α-cristobalite SiO2(101) with 4.9 single silanols per nm², reaction Ni(CO)4 → Ni(CO)3* + CO (neutral ligand's displacement), 1.63 nm² cell by r2SCAN+rVV10 -> ΔZPE‡ (transition state minus adsorbed state) -0.06 eV, ZPE(TS) − ZPE(separated reactants) -0.04 eV, change in zero-point energy on adsorption, before reaction 0.02 eV, ZPE correction to the reaction energy, separated reactants → separated products -0.05 eV